DFT results

When C24H20Cl2CuN4O4 [P-1] is calculated with r2SCAN+rVV10 shifted to the HSE06 gap, the direct absorption onset at α = 1 μm⁻¹ is 3.28 eV, the calculated blueshift of the absorption onset from the bandgap is 0.28 eV, the direct absorption onset at α = 10 μm⁻¹ is 3.83 eV, the optical absorption coefficient for vertical transitions at a wavelength of 589 nm is 0.00 per μm and the theoretical maximum power conversion efficiency of a 0.5 μm thick solar cell from direct absorption is 2.6 %. When Br7SZr3 [P3m1] is calculated with r2SCAN+rVV10, the electron effective mass is 6.40 m_e. We ran r2SCAN+rVV10 on C3H9IN6O [P-1] and found that its principal component of the electric field gradient at the oxygen site is -15.3 ×10²¹ V/m², its O-site field-gradient asymmetry parameter is 0.74, its magnitude of C_Q(O) is 9.44 MHz, its position of the highest-frequency peak in the oxygen NQR spectrum is 2.61 MHz, its principal component of the electric field gradient at the iodine site is 6.15 ×10²¹ V/m² and its I-site field-gradient asymmetry parameter is 0.64. We ran r²SCAN on Ag12Ga5Sr2 [R-3m] and found that its principal component of the electric field gradient at the strontium site is 2.56 ×10²¹ V/m², its Sr-site field-gradient asymmetry parameter is 0.00, its magnitude of C_Q(Sr) is 18.9 MHz and its position of the highest-frequency peak in the strontium NQR spectrum is 3.15 MHz. When Cl4K2O2Pu [C2/m] is calculated with r2SCAN+rVV10, the V/N is 24.1 A^3/atom. When Ba3Sr2 [R-3m] is calculated with r²SCAN (remark: metallic, and in good metals electrons carry most of the heat), the bulk-to-shear modulus ratio is 2.20, the v_l is 2.22 km s⁻¹, the transverse elastic wave velocity v_t is 1.18 km s⁻¹, the Debye velocity is 1.32 km s⁻¹, the Debye temperature is 98 K and the glass limit of κ_lat is 0.16 W m-1 K-1. When C16H16Cl2N4O6 [P-1] is calculated with r2SCAN+rVV10, the ΔE(VB1–VB2) is 0.09 eV. When In2Li2Se3Te [C2] is calculated with r2SCAN+rVV10, the electron effective mass is 0.26 m_e.